We ran HSE on Pt$_2$TiO$_6$ (Cmmm, No. 65) and found that its E$_{form}$ is -1.37 eV per atom.
When Li$_5$BiO (P2$_1$/c, No. 14) is calculated with r²SCAN, the E$_{form}$ is -1.13 eV per atom.